DFT results

PBEsol predicts that Sc5Re2C7 (space group Cmmm) (r2SCAN structure, axes c < a < b) has a ballistic conductance per unit area across the (001) plane of 0.267 ×10¹⁵ S/m², a ballistic conductance per unit area across the (100) plane of 0.344 ×10¹⁵ S/m², a ballistic conductance per unit area across the (010) plane of 0.0889 ×10¹⁵ S/m², a ballistic conductance per unit area across the (110) plane of 0.304 ×10¹⁵ S/m², a ballistic conductance per unit area across the (101) plane of 0.292 ×10¹⁵ S/m² and a ballistic conductance per unit area across the (011) plane of 0.263 ×10¹⁵ S/m².